First-principles data

Calculations on orthorhombic CuRu3 (No. 25) with DFT (PBEsol) yield a N(E) within ~0.2 eV of E_F of 1.194 states/eV per atom, a mean Fermi speed of 2.913 10⁵ m/s, a polycrystalline shear modulus in the Voigt-Reuss-Hill approximation of 119.6 GPa, a modulus of elasticity (Hill average) of 316.2 GPa, a Hill-averaged Poisson ratio of 0.322 and a longitudinal acoustic velocity (polycrystalline average) of 6.227 km s⁻¹.
Calculations on tetragonal Ir3Ca2As4 (No. 99) ([001] axis strained uniaxially by +1.5%) with rev-vdW-DF2 (remark: doubtful) yield a N(E) within ~0.2 eV of E_F of 0.408 states/eV per atom.
Calculations on monoclinic AuPTe (No. 8) ([010] axis strained uniaxially by +1.2%) with r2SCAN meta-GGA (remark: doubtful: it relaxed to a cell whose proportions differ from the given one's by over 8%) yield a N(E) within ~0.2 eV of E_F of 0.235 states/eV per atom, a mean Fermi speed of 6.476 10⁵ m/s, an E_strained − E_unstrained of 1.232 meV/atom and a uniaxial stress σ (positive in tension) of 1.342 GPa.
With r2SCAN meta-GGA, we obtain for rhombohedral InAgPd2Sc4 (No. 166) ((11-20) plane strained biaxially by +0.5%) a N(E) within ~0.2 eV of E_F of 0.627 states/eV per atom, an E_strained − E_unstrained of 0.350 meV/atom and a mean biaxial stress (tension positive) of 0.678 GPa.